{"compound": "BO* → B* + O* on Ni/Si-terminated NiSi(111)", "method": "harmonic transition-state theory on rev-vdW-DF2", "remark": "this method missed its lab check on barriers; the barrier may be too low, as DFT didn't follow the whole path", "lg(k_fwd/s⁻¹) at 200 °C": -1.1, "lg(k_fwd/s⁻¹) at 300 °C": 1.4, "lg(k_fwd/s⁻¹) at 400 °C": 3.2, "common logarithm of the rate constant of the back reaction in s⁻¹ per site, at 300 °C and unit coverages": 1.5}
{"compound": "hydrogenation of hfac* by NH3* to hfacH* and NH2* on Ir(211)", "system": "Hhfac: hexafluoroacetylacetone (enol), hfac: hexafluoroacetylacetonate", "method": "harmonic transition-state theory on RPBE//rev-vdW-DF2", "remark": "a lower minimum lies just before the saddle", "log10 of the site-normalized forward rate constant in s⁻¹ at unit coverages, 200 °C": 0.4, "log10 of the site-normalized forward rate constant in s⁻¹ at unit coverages, 300 °C": 2.4, "log10 of the site-normalized forward rate constant in s⁻¹ at unit coverages, 400 °C": 3.9}
{"compound": "reaction Ru(C2H5)Cp(CO)2* + O* → Ru(C2H5)Cp(CO)* + CO2* on Ru(0001) precovered with 5.0 O per nm²", "system": "1.59 nm² cell", "method": "harmonic transition-state theory on rev-vdW-DF2", "remark": "this method missed its lab check on clean surfaces' barriers; the barrier may be too low, as DFT didn't follow the whole path; DFT didn't follow the whole path; may be too fast, as any rise to the separated fragments isn't counted", "log10 of the site-normalized forward rate constant in s⁻¹ at unit coverages, 200 °C": -2.8, "log10 of the site-normalized forward rate constant in s⁻¹ at unit coverages, 300 °C": -0.2, "log10 of the site-normalized forward rate constant in s⁻¹ at unit coverages, 400 °C": 1.7}
{"compound": "HCl(ads) → Cl(ads) + H(ads) on Mo(110) with 8.0 Cl atoms per nm² preadsorbed", "system": "1.12 nm² cell", "method": "harmonic transition-state theory on RPBE//rev-vdW-DF2", "remark": "the layer rearranges into a higher form than its reference, and a lower one may exist; the saddle is mainly another motion than the bond's breaking", "lg(k_fwd/s⁻¹) at 200 °C": 3.2, "lg(k_fwd/s⁻¹) at 300 °C": 4.6, "lg(k_fwd/s⁻¹) at 400 °C": 5.7, "common logarithm of the rate constant of the back reaction in s⁻¹ per site, at 300 °C and unit coverages": 0.8}